Relaxed structures from a DFT study of the recoil ejection of AlO from the surface of initially bare Al(111), then modified (added O: 21.8 per nm²); 3 Al-O and 2 O-Al bonds to the surface and whose Al lies 0.66 Å below the highest atom

They can include metastable forms, forms that only their symmetry keeps from distorting, and reference structures, such as a clean host or a free molecule. Many lattices were held, and may come from another functional. Learned potentials proposed many of the starting structures, and made any amorphous part.

A slab (60 Al and 18 O atoms), relaxed in r2SCAN with the first 24 atoms held:
78
Lattice="9.7696 0 0 -4.8848 8.4608 0 0 0 25.1" pbc="T T F"
Al 3.256 0 2
Al 8.141 0 2
Al 0.814 1.41 2
Al 5.699 1.41 2
Al -1.628 2.82 2
Al 3.256 2.82 2
Al 0.814 4.23 2
Al 5.699 4.23 2
Al -1.628 5.641 2
Al 3.256 5.641 2
Al -4.071 7.051 2
Al 0.814 7.051 2
Al 1.628 0 4.303
Al 6.513 0 4.303
Al -0.814 1.41 4.303
Al 4.071 1.41 4.303
Al 1.628 2.82 4.303
Al 6.513 2.82 4.303
Al -0.814 4.23 4.303
Al 4.071 4.23 4.303
Al -3.256 5.641 4.303
Al 1.628 5.641 4.303
Al -0.814 7.051 4.303
Al 4.071 7.051 4.303
Al 2.424 1.419 6.643
Al 7.345 1.404 6.641
Al 4.885 5.57 6.608
Al -2.44 6.99 6.582
Al 2.399 7.052 6.64
Al 0.013 8.435 6.601
Al 4.856 8.456 6.611
Al -0.03 2.825 6.662
Al 4.853 2.831 6.699
Al 2.414 4.193 6.666
Al 7.327 4.222 6.715
Al -0.013 5.635 6.703
Al 5.705 7.014 8.789
Al -1.616 8.444 8.81
Al 5.685 1.445 8.912
Al 3.242 5.579 8.894
Al 0.884 1.292 8.999
Al 0.825 4.194 9.015
Al 3.237 8.41 8.955
Al -1.585 2.757 9.063
Al 3.316 2.793 9.097
Al 5.718 4.279 9.096
Al -1.644 5.713 9.226
Al 0.768 7.086 9.17
O 0.792 4.147 10.84
O 3.162 8.391 10.788
O -1.483 2.705 10.897
O 5.88 4.286 10.939
O -1.568 5.61 11.121
O 0.789 7.052 11.053
Al 2.59 1.117 11.323
Al 4.993 8.254 11.454
Al 5.036 2.632 11.585
Al 2.464 3.982 11.742
Al 2.539 6.962 11.874
Al 0.103 2.709 11.952
Al -2.287 4.009 12.039
O -3.044 8.072 12.011
O 4.232 1.072 12.082
Al 7.64 1.228 12.087
Al 0.141 5.453 12.066
O 4.316 6.722 12.158
O 1.83 2.41 12.281
Al 5.073 5.193 12.327
O 4.045 3.826 12.545
Al -2.216 6.644 12.509
Al 0.279 8.144 12.48
O -0.429 1.116 12.569
O 6.53 2.51 12.587
O 1.914 5.456 12.596
O -0.661 4.023 12.897
O 1.935 8.322 12.944
O 6.606 5.331 13.128
O -0.624 6.84 13.173
